formula & space group & method & net moment [μB/atom] \\
\hline
CrP2N5 & C2/m & r2SCAN+rVV10 & 0.00 \\